Computed values

Compound, Case, Functional, Remark, log₁₀ D (D in m²/s) at 25 °C, log₁₀ D (D in m²/s) at 100 °C, log₁₀ D (D in m²/s) at 400 °C
single Cl atom inserted into amorphous MoN, "over-barrier hopping only, averaged over simulation cells", PBEsol + harmonic transition-state theory on rescaled r2SCAN geometries and vibrations, "not checked against measurements; a site's energy may be too low, if the glass itself settled; a most stable site has a host atom moved to another place, and a lower one may have been missed; mostly host atoms move at a saddle, so the prefactor is poor; the glass itself settled at a site, which makes this unsure; leaves out a cell with no converged saddle; for H in metallic glasses such barriers are mostly above the measured ones; a learned potential made the glass; may be off by several orders of magnitude", -83.0, -67.8, -41.0